First-principles data

monoclinic Sr3ScHf2As6 in C2/m | r2SCAN+rVV10 | occupation n_3d per Sc atom 1.7 | occupation n_5d per Hf atom 2.7 | occupation n_4s per As atom 1.7 | occupied As 4s band centre relative to EF -9.96 eV | occupation n_4p per As atom 4.2 | occupied As 4p band centre relative to EF -1.87 eV
rhombohedral PuIClF in R3m | r2SCAN+rVV10 | net magnetic moment μ 1.25 μB/atom
tetragonal RhPt8 in I4/mmm | r2SCAN meta-GGA | plasma frequency 7.04 eV | Fermi-surface rms average of vF 4.89 ×10⁵ m/s | bulk resistivity × electron mean free path 5.71 ×10⁻¹⁶ Ω m² | minimum plasma frequency 6.96 eV | largest principal value of ωp 7.18 eV | resistivity–mean free path product along the best axis 5.53 ×10⁻¹⁶ Ω m²
orthorhombic Y2Fe3Al9 in Cmcm | r2SCAN meta-GGA | density of states at the Fermi level 0.48 per eV per atom
orthorhombic ordered Hf0.25Zr0.75 in Pmm2 | r2SCAN meta-GGA | reflectance at 450 nm 60 % | reflectance at 550 nm 64 % | reflectance at 633 nm 61 % | reflectance at 650 nm 61 %
orthorhombic Ca2RuIrGe2 in Ibam, Ir-193 Mossbauer data | r2SCAN meta-GGA | iridium isomer shift referenced to metallic iridium -0.42 mm/s
monoclinic C16H14IN5 in P2_1 | r2SCAN+rVV10 | conduction-band effective mass 7.80 m₀
hexagonal Ti6Si2B in P-62m | r2SCAN meta-GGA | density of states at the Fermi level 0.52 per eV per atom
monoclinic Tl2CuHgI6 in C2/m | r2SCAN+rVV10 | E_form -0.40 eV per atom
monoclinic Tl2CeNpSe4 in P2/m | r2SCAN+rVV10 | saturation magnetization 0.048 T
monoclinic Ba2SrCaS4 in P2/m | r2SCAN+rVV10 | me* at 2° from [10−1] 0.40 m₀ | me* perpendicular to that axis 0.52 m₀
TbOsGa3 in Pm-3m | r2SCAN meta-GGA | CIE 1976 lightness 76 | color coordinate a* 0.00 | CIELAB b* (+ yellow, − blue) -2 | C* 2